First-principles data

compound & symmetry & case & theory & remark & result & experiment \\
\hline
SnGe2SiO8 & P2/m & +1% biaxial strain in the (001) plane & PBEsol & - & energy relative to the unstrained cell 1.938 meV/atom; mean in-plane stress, positive in tension 3.464 GPa & - \\
A15 GaMo$_3$ & Pm$\bar{3}$n & - & PBE & - & density of states within about 0.2 eV of the Fermi level 0.460 states/eV per atom & - \\
CoPdOS & R3m & +1.2% [0001] uniaxial strain & PBEsol & doubtful & density of states within about 0.2 eV of the Fermi level 0.443 states/eV per atom & - \\
Al$_2$InAs$_3$ & I$\bar{4}$m2 & - & GW (G₀W₀@PBE) & - & computed band gap 1.90 eV & - \\
CoSb$_2$ & Pa$\bar{3}$ & - & PBEsol & - & volume 19.6 Å³ per atom & - \\
NbHf$_2$TaGe$_4$ & Pmmm & +2.4% biaxial strain parallel to (001) & PBEsol & - & lattice constant a 3.838 Å; lattice constant b 4.940 Å; lattice constant c 7.479 Å; density 10.79 g/cm³; mean distance to the nearest neighbour 2.664 Å; shortest distance from Ge to its first shell of neighbours 2.647 Å & - \\
MoWSi$_4$ & P2 & +1% biaxial strain parallel to (100) & PBEsol & - & lattice constant a 4.558 Å; lattice constant b 6.656 Å; lattice constant c 8.017 Å; density 8.030 g/cm³; mean distance to the nearest neighbour 2.574 Å; shortest distance from W to its first shell of neighbours 2.588 Å & - \\
KI & P6$_3$/mmc & - & HSE06@PBE & - & computed band gap 4.66 eV & KI (rocksalt, Fm-3m): band gap 6.0 eV \\